First-principles data

We ran r2SCAN+rVV10 on cubic francium thallium copper iodide (Fr2TlCuI6) (Fm-3m) and found that its E_form is -0.89 eV atom⁻¹. We ran r2SCAN on tetragonal intermetallic Ca2Pt3InGa4 (P-4m2) and found that its bulk resistivity times mean free path along the axis where the product is largest is 30.6 ×10⁻¹⁶ Ω m². When Zr2Au (C2/m) is calculated with r2SCAN, the E_form is -0.45 eV atom⁻¹. We ran r2SCAN+U on MnVO3 (P-1) and found that its CBM effective mass is 7.60 m_e. When monoclinic RbPaGeO5 (C2/c) is calculated with r2SCAN, the Rb 4p orbital occupancy per atom is 5.9, the VBM-referenced center of mass of the occupied Rb 4p partial DOS is -8.27 eV, the Pa 6d orbital occupancy per atom is 1.6, the VBM-referenced center of mass of the occupied Pa 6d partial DOS is -2.82 eV, the Pa 5f orbital occupancy per atom is 1.5 and the VBM-referenced center of mass of the occupied Pa 5f partial DOS is -1.64 eV. When monoclinic thallium cerium scandium sulfide (Tl3CeSc2S6) (C2/m) is calculated with r2SCAN+rVV10, the calculated minimum direct band gap is 0.55 eV and the calculated Eg^SOC is 0.40 eV. We ran r2SCAN on hcp Y and found that its ε2 at 0.5 eV excluding the intraband (Drude) term is 20, its ε2 at 0.75 eV excluding the intraband (Drude) term is 27, its ε2 at 1 eV excluding the intraband (Drude) term is 28, its ε2 at 1.25 eV excluding the intraband (Drude) term is 23, its ε2 at 1.5 eV excluding the intraband (Drude) term is 23 and its ε2 at 2 eV excluding the intraband (Drude) term is 20. We ran r2SCAN+rVV10 on C16H11BrCl2O2 (P-1) and found that its effective mass of electrons at an angle of 26° to the normal of the (100) plane is 3.1 m_e, its electron effective mass along a direction 5° from [101] is 5.2 m_e and its me* at 2° from the (010) plane normal is 38 m_e.